Calculated properties

r2SCAN gives Sc3CoB7 (space group Cmcm, orthorhombic) a field gradient Vzz (Co) of 1.70 ×10²¹ V/m², a field gradient's asymmetry (Co) of 0.62, a quadrupole coupling size (Co) of 17.3 MHz and a highest NQR line (Co) of 3.55 MHz. r2SCAN gives SrRh4Sb2 (space group P42/mnm, tetragonal) a field gradient Vzz (Sr) of -3.46 ×10²¹ V/m², a field gradient's asymmetry (Sr) of 0.35, a quadrupole coupling size (Sr) of 25.5 MHz, a highest NQR line (Sr) of 4.21 MHz, a field gradient Vzz (Rh) of -2.16 ×10²¹ V/m² and a field gradient's asymmetry (Rh) of 0.87. r²SCAN+U gives CsWH2F8 (space group P-1, triclinic) a field gradient Vzz (H) of 3.59 ×10²¹ V/m², a field gradient's asymmetry (H) of 0.01, a quadrupole coupling size (H) of 0.248 MHz and a highest NQR line (H) of 0.186 MHz. r2SCAN predicts that LaGaTiO5 (space group C2/c, monoclinic) has a field gradient Vzz (La) of 26.5 ×10²¹ V/m², a field gradient's asymmetry (La) of 0.05, a quadrupole coupling size (La) of 132 MHz, a highest NQR line (La) of 28.3 MHz, a field gradient Vzz (Ga) of 3.04 ×10²¹ V/m² and a field gradient's asymmetry (Ga) of 0.06. r²SCAN+rVV10 gives Y3ScSb2 (space group Immm) a field gradient Vzz (Sc) of 1.30 ×10²¹ V/m², a field gradient's asymmetry (Sc) of 0.76, a quadrupole coupling size (Sc) of 6.91 MHz, a highest NQR line (Sc) of 1.39 MHz, a field gradient Vzz (Sb) of -1.81 ×10²¹ V/m² and a field gradient's asymmetry (Sb) of 0.31. r2SCAN predicts that Ca3Rh2Ge4 (space group C2/m, monoclinic) has a field gradient Vzz (Rh) of -4.47 ×10²¹ V/m² and a field gradient's asymmetry (Rh) of 0.76. r²SCAN+rVV10 predicts that TaO2Br (space group Cmcm, orthorhombic) has a field gradient Vzz (Ta) of -51.0 ×10²¹ V/m², a field gradient's asymmetry (Ta) of 0.65, a quadrupole coupling size (Ta) of 3907 MHz, a highest NQR line (Ta) of 800 MHz, a field gradient Vzz (Br) of -26.1 ×10²¹ V/m² and a field gradient's asymmetry (Br) of 0.32. r2SCAN gives LaRh4B4 (space group P42/n, tetragonal) a field gradient Vzz (B) of 1.13 ×10²¹ V/m², a field gradient's asymmetry (B) of 0.75, a quadrupole coupling size (B) of 1.11 MHz and a highest NQR line (B) of 0.606 MHz.